Formula & Symmetry & Theory & Result & experiment \\
\hline
Ba$_8$Fe$_8$O$_{21}$ & P1, no. 1 & r2SCAN+U & density 5.87 g/cm³; energy above competing phases 22 meV/atom & - \\
SrNdSi$_4$ & I$\bar{4}$m2, no. 119 & r²SCAN & density 4.38 g/cm³; energy above competing phases 6 meV/atom; states at Fermi level 0.31 per eV per atom & - \\
Zr$_4$Co$_7$Ge$_6$ & Im$\bar{3}$m, no. 229 & r²SCAN & density 8.32 g/cm³; energy above competing phases -18 meV/atom; cohesive energy 5.19 eV/atom; states at Fermi level 0.40 per eV per atom & - \\
Sn$_3$WO$_6$ & R3, no. 146 & r²SCAN & density 6.53 g/cm³; energy above competing phases 89 meV/atom; cohesive energy 5.17 eV/atom & - \\
Ho3NTe3 & Pnma & HSE & density 7.32 g/cm³; energy above competing phases 41 meV/atom & - \\
V$_6$CrSi & Pm$\bar{3}$, no. 200 & r²SCAN & density 6.20 g/cm³; energy above competing phases 24 meV/atom; cohesive energy 4.76 eV/atom; states at Fermi level 0.53 per eV per atom & - \\
LaSiO & P4/nmm, no. 129 & r²SCAN & density 4.89 g/cm³; energy above competing phases 287 meV/atom; cohesive energy 5.84 eV/atom; states at Fermi level 0.41 per eV per atom & - \\
stannite Ag$_2$ZnSiS$_4$ & - & r²SCAN & density 4.37 g/cm³; energy above competing phases 34 meV/atom; cohesive energy 3.54 eV/atom & Ag2ZnSiS4 (monoclinic, Pc): density = 4.366 g/cm³ (calculated from X-ray cell) \\
CdGaSbS & R3m, no. 160 & r2SCAN+rVV10 & density 5.21 g/cm³; energy above competing phases 14 meV/atom; cohesive energy 3.04 eV/atom & - \\
CaNi2Al & P63/mmc & r²SCAN & density 4.25 g/cm³; energy above competing phases 41 meV/atom; cohesive energy 4.10 eV/atom; states at Fermi level 0.58 per eV per atom & - \\
Zr5TiN6 & C2/m & r²SCAN & density 6.97 g/cm³; energy above competing phases 44 meV/atom; cohesive energy 7.06 eV/atom; states at Fermi level 0.36 per eV per atom & - \\
YZrN & P$\bar{6}$m2, no. 187 & r²SCAN & density 5.94 g/cm³; energy above competing phases 156 meV/atom; cohesive energy 6.06 eV/atom; states at Fermi level 0.31 per eV per atom & - \\
Sc$_4$Hf$_3$O$_{12}$ & P$\bar{1}$, no. 2 & r²SCAN & density 6.83 g/cm³; energy above competing phases 16 meV/atom; cohesive energy 7.46 eV/atom & - \\
SrCuO2 & Cmcm & r²SCAN & density 5.34 g/cm³; energy above competing phases -10 meV/atom; cohesive energy 4.77 eV/atom & density = 5.32 g/cm³ (single crystal, X-ray density) \\
KGe$_3$As$_3$ & Pnma, no. 62 & r2SCAN+rVV10 & density 4.51 g/cm³; energy above competing phases 13 meV/atom; cohesive energy 3.43 eV/atom & - \\
HfGe2O6 & C2/c & r2SCAN+rVV10 & density 5.58 g/cm³; energy above competing phases 117 meV/atom; cohesive energy 5.98 eV/atom & - \\
Ti$_6$C$_4$As & P6$_3$/mmc, no. 194 & r²SCAN & density 5.11 g/cm³; energy above competing phases 94 meV/atom; cohesive energy 6.52 eV/atom; states at Fermi level 0.53 per eV per atom & - \\
Hf$_4$RhHg & P4/mmm, no. 123 & GGA-PBEsol & density 14.36 g/cm³; energy above competing phases -15 meV/atom; states at Fermi level 0.66 per eV per atom & - \\
ZrMoN$_2$ & P6$_3$/mmc, no. 194 & r²SCAN & density 8.20 g/cm³; energy above competing phases 343 meV/atom; cohesive energy 6.16 eV/atom; states at Fermi level 0.26 per eV per atom & - \\
NaSi$_2$N$_3$ & Cmc2$_1$, no. 36 & r2SCAN+rVV10 & density 3.20 g/cm³; energy above competing phases -137 meV/atom; cohesive energy 5.47 eV/atom & - \\
Ca$_2$InPN$_4$ & Pmn2$_1$, no. 31 & r²SCAN & density 4.09 g/cm³; energy above competing phases 158 meV/atom; cohesive energy 4.50 eV/atom & - \\
Ta$_2$PtBe$_2$ & P4/mbm, no. 127 & r²SCAN & density 14.50 g/cm³; energy above competing phases -65 meV/atom; cohesive energy 6.41 eV/atom; states at Fermi level 0.31 per eV per atom & - \\
Ba$_2$TiOF$_6$ & Cc, no. 9 & r2SCAN+U+rVV10 & density 4.98 g/cm³; energy above competing phases 5 meV/atom & - \\
Ti5As3 & Pnma & r²SCAN & density 6.03 g/cm³; energy above competing phases 24 meV/atom; cohesive energy 4.98 eV/atom; states at Fermi level 0.72 per eV per atom & - \\